Computed values

1. Pt₃Ir₃Hf₂ in Pmmm, No. 47: r2SCAN interband imaginary permittivity ε″ at 3 eV 30, interband imaginary permittivity ε″ at 5 eV 13
2. Sn₆NiLu₂ in Cmmm, No. 65: r2SCAN interband imaginary permittivity ε″ at 0.5 eV 60, interband imaginary permittivity ε″ at 0.75 eV 54, interband imaginary permittivity ε″ at 1 eV 34, interband imaginary permittivity ε″ at 1.25 eV 33, interband imaginary permittivity ε″ at 1.5 eV 34, interband imaginary permittivity ε″ at 2 eV 24
3. AlAuZr₄N₂ in P6̄m2, No. 187: r2SCAN interband imaginary permittivity ε″ at 0.5 eV 39, interband imaginary permittivity ε″ at 0.75 eV 25, interband imaginary permittivity ε″ at 1 eV 39, interband imaginary permittivity ε″ at 1.25 eV 39, interband imaginary permittivity ε″ at 1.5 eV 30, interband imaginary permittivity ε″ at 2 eV 18
4. PdRh₄La₆ in I4̄2m, No. 121: r2SCAN interband imaginary permittivity ε″ at 0.5 eV 57, interband imaginary permittivity ε″ at 0.75 eV 41, interband imaginary permittivity ε″ at 1 eV 26, interband imaginary permittivity ε″ at 1.25 eV 26, interband imaginary permittivity ε″ at 1.5 eV 25, interband imaginary permittivity ε″ at 2 eV 21
5. Sc₅GeS₄ in I4/m, No. 87: r2SCAN interband imaginary permittivity ε″ at 3 eV 7.0, interband imaginary permittivity ε″ at 5 eV 5.2
6. MnFe2Co3 in P4/mmm: r2SCAN interband imaginary permittivity ε″ at 3 eV 20, interband imaginary permittivity ε″ at 5 eV 5.6
7. Sn₄Pt₃RhLa₂ in P4̄m2, No. 115: r2SCAN interband imaginary permittivity ε″ at 0.5 eV 69, interband imaginary permittivity ε″ at 0.75 eV 39, interband imaginary permittivity ε″ at 1 eV 27, interband imaginary permittivity ε″ at 1.25 eV 20, interband imaginary permittivity ε″ at 1.5 eV 18, interband imaginary permittivity ε″ at 2 eV 15
8. Ba2LaYS4 in P2/m: r2SCAN+rVV10 interband imaginary permittivity ε″ at 0.5 eV 6.7, interband imaginary permittivity ε″ at 0.75 eV 2.6, interband imaginary permittivity ε″ at 1 eV 1.4, interband imaginary permittivity ε″ at 1.25 eV 0.76, interband imaginary permittivity ε″ at 1.5 eV 0.57, interband imaginary permittivity ε″ at 2 eV 0.95
9. Rh₅WMg₂B₂ in P4/mbm, No. 127: r2SCAN interband imaginary permittivity ε″ at 3 eV 17, interband imaginary permittivity ε″ at 5 eV 9.0
10. ZnAg₃Y₂ in Pmm2, No. 25: r2SCAN interband imaginary permittivity ε″ at 3 eV 5.9, interband imaginary permittivity ε″ at 5 eV 5.4
11. ScLaSe₂ in R3̄m, No. 166: r2SCAN interband imaginary permittivity ε″ at 0.5 eV 45, interband imaginary permittivity ε″ at 0.75 eV 8.7, interband imaginary permittivity ε″ at 1 eV 4.0, interband imaginary permittivity ε″ at 1.25 eV 2.9, interband imaginary permittivity ε″ at 1.5 eV 2.6, interband imaginary permittivity ε″ at 2 eV 2.5
12. BaOsH9 in P63/mmc: r2SCAN interband imaginary permittivity ε″ at 3 eV 0.89, interband imaginary permittivity ε″ at 5 eV 0.22
13. NbIr6Al5 in Immm: r2SCAN interband imaginary permittivity ε″ at 0.5 eV 20, interband imaginary permittivity ε″ at 0.75 eV 25, interband imaginary permittivity ε″ at 1 eV 23, interband imaginary permittivity ε″ at 1.25 eV 19, interband imaginary permittivity ε″ at 1.5 eV 18, interband imaginary permittivity ε″ at 2 eV 16
14. PbZn₂As₂ in P3̄m1, No. 164: r2SCAN interband imaginary permittivity ε″ at 3 eV 26, interband imaginary permittivity ε″ at 5 eV 7.5
15. TlCaH in P4/nmm, No. 129: r2SCAN interband imaginary permittivity ε″ at 0.5 eV 24, interband imaginary permittivity ε″ at 0.75 eV 14, interband imaginary permittivity ε″ at 1 eV 5.8, interband imaginary permittivity ε″ at 1.25 eV 5.7, interband imaginary permittivity ε″ at 1.5 eV 4.4, interband imaginary permittivity ε″ at 2 eV 27
16. Ga₉Zr₂Hf in P4/mmm, No. 123: r2SCAN interband imaginary permittivity ε″ at 3 eV 16, interband imaginary permittivity ε″ at 5 eV 12
17. scandium monotelluride in P4/nmm, No. 129: r2SCAN+rVV10 interband imaginary permittivity ε″ at 3 eV 6.2, interband imaginary permittivity ε″ at 5 eV 11
18. AlZn₂CaSi in I4̄m2, No. 119: r2SCAN interband imaginary permittivity ε″ at 3 eV 19, interband imaginary permittivity ε″ at 5 eV 6.3
19. Pd₆MgTe₂ in P6̄2m, No. 189: r2SCAN interband imaginary permittivity ε″ at 0.5 eV 72, interband imaginary permittivity ε″ at 0.75 eV 60, interband imaginary permittivity ε″ at 1 eV 29, interband imaginary permittivity ε″ at 1.25 eV 22, interband imaginary permittivity ε″ at 1.5 eV 17, interband imaginary permittivity ε″ at 2 eV 24
20. Zn₃NiBa₂Ge₄ in P4̄m2, No. 115: r2SCAN interband imaginary permittivity ε″ at 3 eV 11, interband imaginary permittivity ε″ at 5 eV 8.0
21. CuCoTi₂ in Fm3̄m, No. 225: r2SCAN interband imaginary permittivity ε″ at 0.5 eV 64, interband imaginary permittivity ε″ at 0.75 eV 49, interband imaginary permittivity ε″ at 1 eV 31, interband imaginary permittivity ε″ at 1.25 eV 23, interband imaginary permittivity ε″ at 1.5 eV 15, interband imaginary permittivity ε″ at 2 eV 14
22. Zn₂RhY in Cmcm, No. 63: r2SCAN interband imaginary permittivity ε″ at 3 eV 13, interband imaginary permittivity ε″ at 5 eV 5.4
23. Ag₈Y₃ in C2/m, No. 12: r2SCAN interband imaginary permittivity ε″ at 3 eV 7.6, interband imaginary permittivity ε″ at 5 eV 6.4
24. InAuNi₂ in I4̄m2, No. 119: r2SCAN interband imaginary permittivity ε″ at 3 eV 10, interband imaginary permittivity ε″ at 5 eV 6.6